DFT results

β-Ga2O3, Os on the Ga site (Os_Ga), charge +1, spin 1, on the Ga site with 6 O at a mean 2.00 Å, about Cs symmetry, nucleus: Os with 6 O at 1.96 to 2.06 Å, part of the defect and with the most spin
functional: HSE06
remark: transition-metal guests' couplings missed their lab check; much of the isotropic part may be the PAW potential's error; the PAW potential made test molecules' isotropic parts too large; the orbital term is left out, and may be large; the isotropic part lacks core polarization; in a test radical the isotropic part was over 25% off the all-electron value
isotropic part of the ¹⁸⁹Os hyperfine tensor: -343 MHz